Mo2Y2C3 [C2/m] was studied in BEEF-vdW, where its ΔH_f equals -0.42 eV atom⁻¹.
In3Cs2I2Br3 [C2/m] was studied in r²SCAN, where its ΔH_f equals -1.23 eV atom⁻¹.
Within vdW-DF-cx, Hg4AgBa2Sb3 [P-4m2] (remark: doubtful: it includes the strain energy of another functional's geometry) is found to have a ΔH_f of -0.47 eV atom⁻¹.
TlSbSe [Cm] was studied in DFT-LDA (remark: doubtful: it includes the strain energy of another functional's geometry), where its ΔH_f equals -0.09 eV atom⁻¹.